Calculated properties

molybdenum diffusion along the Σ5 (310)[001] symmetric tilt grain boundary in fcc rhodium
functional: PBEsol
remark: the same calculation in r2SCAN missed its lab check
migration activation energy Em of interstitial(cy) Mo parallel to [001]: 0.43 eV
migration activation energy Em of interstitial(cy) Mo parallel to [1-30]: 0.58 eV